DFT results

Q: What does r2SCAN give for monoclinic V2NiMnO7 (C2) (-4.5% uniaxial strain along [001], other dimensions held) (remark: not the ground state)?
A: The average distance from each atom to its closest neighbor is 1.759 Å, the minimum distance from Ni to its nearest neighbors is 1.996 Å and the longest center-to-vertex distance in the Ni coordination polyhedron is 2.046 Å.